SevenNet-l3i5 (machine-learned potential) predicts that NbVCr4 (F-43m, no. 216) (1/1 superlattice) has a shear modulus (Hill average) of 43.90 GPa, a Young's modulus (Hill average) of 122.0 GPa, a highest zone-centre vibration of the computed cell of 411.7 cm⁻¹, a Poisson's ratio (Hill average) of 0.389, a longitudinal speed of sound in a polycrystal of 5.681 km/s and a transverse speed of sound in a polycrystal of 2.421 km/s.
PET-OMat-S (machine-learned potential) gives Ta4W2TiAl (P4/mmm, no. 123) (1/1 superlattice) a shear modulus (Hill average) of 58.93 GPa, a Young's modulus (Hill average) of 159.8 GPa, an elastic constant C11 of 262.5 GPa, an elastic constant C12 of 155.3 GPa, an elastic constant C13 of 146.7 GPa and an elastic constant C33 of 239.6 GPa.
MACE-MPA-0 (machine-learned potential) predicts that K6OSeS (P3m1) (1 + 1 superlattice) has a shear modulus (Hill average) of 12.39 GPa, a Young's modulus (Hill average) of 30.99 GPa, a highest zone-centre vibration of the computed cell of 284.2 cm⁻¹, a Poisson's ratio (Hill average) of 0.250, a longitudinal speed of sound in a polycrystal of 3.987 km/s and a transverse speed of sound in a polycrystal of 2.301 km/s.
MACE-MPA-0 (machine-learned potential) gives LuScMn2Ru2Ge4 (C222) a shear modulus (Hill average) of 45.51 GPa, a Young's modulus (Hill average) of 122.3 GPa, a highest zone-centre vibration of the computed cell of 300.6 cm⁻¹, a Poisson's ratio (Hill average) of 0.344, a longitudinal speed of sound in a polycrystal of 4.847 km/s and a transverse speed of sound in a polycrystal of 2.365 km/s.
SevenNet-0 (machine-learned potential) predicts that ZrTaV2GeSi (P4mm) (1 + 1 superlattice) has a shear modulus (Hill average) of 42.22 GPa, a Young's modulus (Hill average) of 117.3 GPa, an elastic constant C11 of 183.5 GPa, an elastic constant C12 of 163.9 GPa, an elastic constant C13 of 157.8 GPa and an elastic constant C33 of 296.1 GPa.
SevenNet-0 (machine-learned potential) predicts that SrNiRuSi2 (I-4m2, no. 119) has a shear modulus (Hill average) of 36.14 GPa, a Young's modulus (Hill average) of 94.70 GPa, an elastic constant C11 of 161.4 GPa, an elastic constant C12 of 64.84 GPa, an elastic constant C13 of 59.98 GPa and an elastic constant C33 of 90.36 GPa.
PET-OMat-S (machine-learned potential) predicts that ZrSnSe4 (I-4) (remark: doubtful: it relaxed to a cell whose proportions differ from the given one's by over 8%) has a shear modulus (Hill average) of 5.16 GPa, a Young's modulus (Hill average) of 12.84 GPa, an elastic constant C11 of 13.13 GPa, an elastic constant C12 of 1.95 GPa, an elastic constant C13 of 8.83 GPa and an elastic constant C33 of 18.46 GPa.
PET-OMat-S (machine-learned potential) predicts that TaNbCo (P4/nbm, no. 125) (2/2 superlattice) has a shear modulus (Hill average) of 62.20 GPa, a Young's modulus (Hill average) of 169.4 GPa, a Poisson's ratio (Hill average) of 0.362, a longitudinal speed of sound in a polycrystal of 4.937 km/s, a transverse speed of sound in a polycrystal of 2.297 km/s and an elastic Debye temperature of 308.0 K.
PET-OMAD-S (machine-learned potential) gives LaYCd6 (P4/mmm, no. 123) (1/1 superlattice) a shear modulus (Hill average) of 15.31 GPa, a Young's modulus (Hill average) of 42.07 GPa, a Poisson's ratio (Hill average) of 0.374, a longitudinal speed of sound in a polycrystal of 3.076 km/s, a transverse speed of sound in a polycrystal of 1.380 km/s and an elastic Debye temperature of 162.2 K.
MACE-MPA-0 (machine-learned potential) gives TiNi2SiGe (P4/mmm, no. 123) (2/2 superlattice) a shear modulus (Hill average) of 72.03 GPa, a Young's modulus (Hill average) of 189.9 GPa, a Poisson's ratio (Hill average) of 0.319, a longitudinal speed of sound in a polycrystal of 6.457 km/s, a transverse speed of sound in a polycrystal of 3.332 km/s and an elastic Debye temperature of 465.2 K.
SevenNet-l3i5 (machine-learned potential) gives TiPtCuAu (I-4m2, no. 119) a shear modulus (Hill average) of 32.51 GPa, a Young's modulus (Hill average) of 91.42 GPa, an elastic constant C11 of 184.1 GPa, an elastic constant C12 of 160.5 GPa, an elastic constant C13 of 141.0 GPa and an elastic constant C33 of 207.8 GPa.
MACE-MPA-0 (machine-learned potential) gives Ru3Co2Cu (P3m1, no. 156) a shear modulus (Hill average) of 109.7 GPa, a Young's modulus (Hill average) of 282.5 GPa, an elastic constant C11 of 409.1 GPa, an elastic constant C12 of 157.0 GPa, an elastic constant C13 of 121.6 GPa and an elastic constant C33 of 380.7 GPa.
EAM (force field) predicts that Au4TiCu (Amm2) (1 + 1 superlattice) has a shear modulus (Hill average) of 32.18 GPa, a Young's modulus (Hill average) of 89.91 GPa, a highest zone-centre vibration of the computed cell of 209.0 cm⁻¹, a Poisson's ratio (Hill average) of 0.397, a longitudinal speed of sound in a polycrystal of 3.527 km/s and a transverse speed of sound in a polycrystal of 1.459 km/s.
PET-OMat-S (machine-learned potential) predicts that MnFeB (P4/mbm, no. 127) (1/1 superlattice) has a shear modulus (Hill average) of 129.3 GPa, a Young's modulus (Hill average) of 310.8 GPa, a Poisson's ratio (Hill average) of 0.202, a longitudinal speed of sound in a polycrystal of 6.750 km/s, a transverse speed of sound in a polycrystal of 4.125 km/s and an elastic Debye temperature of 655.4 K.
PET-OMat-S (machine-learned potential) gives HfZrTi2Ir2 (Pmma) (2 + 2 superlattice) a shear modulus (Hill average) of 74.18 GPa, a Young's modulus (Hill average) of 194.5 GPa, a Poisson's ratio (Hill average) of 0.311, a longitudinal speed of sound in a polycrystal of 4.777 km/s, a transverse speed of sound in a polycrystal of 2.502 km/s and an elastic Debye temperature of 320.8 K.
EAM (force field) predicts that TaTiCo6 (I4mm) (1 + 1 superlattice) has a shear modulus (Hill average) of 66.16 GPa, a Young's modulus (Hill average) of 177.3 GPa, a highest zone-centre vibration of the computed cell of 322.4 cm⁻¹, a Poisson's ratio (Hill average) of 0.340, a longitudinal speed of sound in a polycrystal of 5.307 km/s and a transverse speed of sound in a polycrystal of 2.614 km/s.